Calculated properties

InSbTe₃ (Cmm2, No. 35) / vdW-DF2 (remark: doubtful: it includes the strain energy of another functional's geometry) / energy difference ΔE with respect to the Cmc21 ordered configuration 19.64 meV/atom